First-principles data

- A15 V3Co, substitutional Re on the Co site (Re_Co), 1-in-8 replacement: vdW-DF3-opt2 density of states within about 0.4 eV of the Fermi energy 1.003 states/eV per atom
- Hf3Zr2MnGaSb2 (space group #38): vdW-DF2 density of states within about 0.4 eV of the Fermi energy 0.672 states/eV per atom, spin polarisation of the electronic states near the Fermi level 9.89 %, maximum spin magnetic moment on a single atom 3.539 μB
- Ti2Ir2Au (space group P4/mbm), Pt substituting for Ir, 1 in 12: PBEsol density of states within about 0.4 eV of the Fermi energy 0.619 states/eV per atom
- Ni3Co2Pt (space group Pm): BEEF-vdW density of states within about 0.4 eV of the Fermi energy 1.222 states/eV per atom, spin polarisation of the electronic states near the Fermi level -67.63 %, maximum spin magnetic moment on a single atom 1.793 μB
- CaIrO3 (space group #182): BLYP density of states within about 0.4 eV of the Fermi energy 0.470 states/eV per atom
- Mo3VS2Se6 (space group Pm): r2SCAN-L density of states within about 0.4 eV of the Fermi energy 0.309 states/eV per atom
- CoCuAl2 (space group Fm-3m), Li substituting for Cu, 1 in 8: r2SCAN density of states within about 0.4 eV of the Fermi energy 0.502 states/eV per atom
- MnFePd3Ni3 (space group #99): r2SCAN density of states within about 0.4 eV of the Fermi energy 0.559 states/eV per atom, spin polarisation of the electronic states near the Fermi level -47.34 %, maximum spin magnetic moment on a single atom 4.060 μB
- PtAu2 (space group #139), substitutional Fe on the Pt site (FePt), 1-in-9 replacement: r2SCAN+rVV10 (remark: doubtful) density of states within about 0.4 eV of the Fermi energy 0.454 states/eV per atom, total magnetic moment per cell 3.816 μB
- In3Al4P4Sb3 (space group R3m): PBEsol density of states within about 0.4 eV of the Fermi energy 0.148 states/eV per atom
- Mg2Cu3Ge (space group R-3m), Al substituting for Ge, 1 in 4: PBEsol density of states within about 0.4 eV of the Fermi energy 0.258 states/eV per atom
- La2Sc2In2O (space group #139): HSE06 density of states within about 0.4 eV of the Fermi energy 0.354 states/eV per atom
- Ag6Cu5Al (space group #38): HSE06 density of states within about 0.4 eV of the Fermi energy 0.255 states/eV per atom
- Nb3W5 (space group Im-3m), neutral Nb vacancy, 32-atom cell: HSE06 density of states within about 0.4 eV of the Fermi energy 0.511 states/eV per atom
- Hf3Zr3MnSn2 (space group #189), substitutional As on the Sn site (AsSn), As doping level: 16.7%: r2SCAN density of states within about 0.4 eV of the Fermi energy 0.935 states/eV per atom
- La3Rh2 (space group #148): HSE06 density of states within about 0.4 eV of the Fermi energy 0.646 states/eV per atom
- Pd3Ni5Ge4 (space group #6), substitutional Cu on the Pd site (CuPd) (site 1 of 3), 1-in-6 replacement: PBEsol density of states within about 0.4 eV of the Fermi energy 0.486 states/eV per atom
- ScTaCr4 (space group #216), substitutional Zr on the Sc site (ZrSc), 1-in-4 replacement: r2SCAN+SOC density of states within about 0.4 eV of the Fermi energy 0.583 states/eV per atom
- Sr9CaSi6 (space group C2/m), Sc substituting for Sr (4-fold site), 1 in 18: r2SCAN+SOC density of states within about 0.4 eV of the Fermi energy 0.290 states/eV per atom
- Sc4Ir2Au (space group #166), substitutional Zn on the Au site (ZnAu), 1-in-4 replacement: HSE12s density of states within about 0.4 eV of the Fermi energy 0.491 states/eV per atom
- VPd12 (space group Im-3), Zn substituting for Pd, 1 in 24: r2SCAN density of states within about 0.4 eV of the Fermi energy 1.065 states/eV per atom
- ZrCrB (space group P4/nmm): HSE06 density of states within about 0.4 eV of the Fermi energy 0.493 states/eV per atom
- MgLa2Pt3Sn4 (space group C222), Bi substituting for Sn (site 3 of 3), 1 in 12: r2SCAN density of states within about 0.4 eV of the Fermi energy 0.353 states/eV per atom
- Ti2NbC2N (space group I4mm): HSE06 density of states within about 0.4 eV of the Fermi energy 0.266 states/eV per atom
- A15 Ta3Sn: SCAN+rVV10 density of states within about 0.4 eV of the Fermi energy 0.930 states/eV per atom
- V6PtIn (space group Pm-3), neutral In vacancy, 32-atom cell: PBEsol density of states within about 0.4 eV of the Fermi energy 1.286 states/eV per atom
- NbPt (space group #123): HSE06 density of states within about 0.4 eV of the Fermi energy 0.434 states/eV per atom
- Sc4Te4Se (space group #12): LDA density of states within about 0.4 eV of the Fermi energy 0.477 states/eV per atom
- IrCo4Cu3Al8 (space group Pmm2), Pd substituting for Cu (next to 8 Al, 5 Cu and 1 Ir), 1 in 6: HSE06 density of states within about 0.4 eV of the Fermi energy 0.235 states/eV per atom, spin polarisation of the electronic states near the Fermi level -3.50 %, total magnetic moment per cell 7.649 μB, maximum spin magnetic moment on a single atom 1.395 μB
- TiNbV4 (space group F-43m), W substituting for Nb, 1 in 4: BLYP density of states within about 0.4 eV of the Fermi energy 1.488 states/eV per atom
- Cu2ZnO3 (space group #59): r2SCAN+rVV10 density of states within about 0.4 eV of the Fermi energy 0.325 states/eV per atom
- Sc3Hf3Ti2N8 (space group #166): r2SCAN density of states within about 0.4 eV of the Fermi energy 0.317 states/eV per atom, E_mix (ref. Sc3Hf5N8 and Sc3Ti5N8, both R-3m) 15.18 meV atom⁻¹